Within r2SCAN+U+rVV10, KNaWCl₆ (No. 163) is found to have a nearest neighbours (W–Cl) of 2.40 Å, a nearest neighbours (Na–Cl) of 2.77 Å and a nearest neighbours (K–Cl) of 3.07 Å.
RbNa₂YI₆ (No. 5) was studied in r2SCAN+rVV10, where its nearest neighbours (Y–I) equals 3.03 Å, its nearest neighbours (Na–I) equals 3.15 Å and its nearest neighbours (Rb–I) equals 3.49 Å.
Within r²SCAN, Ba₂Zn₂Ga (No. 12) is found to have a nearest neighbours (Zn–Zn) of 2.51 Å, a nearest neighbours (Zn–Ga) of 2.56 Å and a nearest neighbours (Ba–Zn) of 3.27 Å.
AlPO4 (P63mc) was studied in r²SCAN, where its nearest neighbours (P–O) equals 1.52 Å and its nearest neighbours (Al–O) equals 1.72 Å.
C₁₃H₈Br₂INO (No. 2) was studied in r2SCAN+rVV10, where its nearest neighbours (C–I) equals 2.10 Å.
Within r²SCAN, Nb₆WRh (No. 200) is found to have a nearest neighbours (Nb–Nb) of 2.59 Å, a nearest neighbours (Nb–Rh) of 2.90 Å and a nearest neighbours (Nb–W) of 2.90 Å.
Within r²SCAN, Pb₂As₃O₆Br (No. 11) is found to have a nearest neighbours (As–O) of 1.74 Å, a nearest neighbours (Pb–O) of 2.32 Å and a nearest neighbours (Pb–Br) of 3.33 Å.
Within r²SCAN, Sc₄CTe₂Se (No. 10) is found to have a nearest neighbours (Sc–C) of 2.30 Å, a nearest neighbours (Sc–Se) of 2.69 Å and a nearest neighbours (Sc–Te) of 2.86 Å.
Ra₃CeSe₇ (No. 44) was studied in r2SCAN+rVV10, where its nearest neighbours (Se–Se) equals 2.38 Å, its nearest neighbours (Ce–Se) equals 2.92 Å and its nearest neighbours (Ra–Se) equals 3.32 Å.
Within r2SCAN+U, PuCm2O6 (P-3m1) is found to have a nearest neighbours (Pu–O) of 2.11 Å and a nearest neighbours (Cm–O) of 2.35 Å.
Y₂Rh₄InGe₃ (No. 115) was studied in r²SCAN, where its nearest neighbours (Rh–Ge) equals 2.38 Å, its nearest neighbours (Rh–In) equals 2.61 Å and its nearest neighbours (Y–Rh) equals 3.15 Å.
Within r²SCAN, hexagonal Mg2Ni (P6222) is found to have a nearest neighbours (Ni–Ni) of 2.58 Å and a nearest neighbours (Mg–Ni) of 2.63 Å.